Computed values

Formula; Functional; Remark; Calculated band gap Eg including band-tail states [eV]
amorphous Si51Mg28Y21 oxynitride with 28% N; DFT-HSE06; a learned potential made the glass; 4.342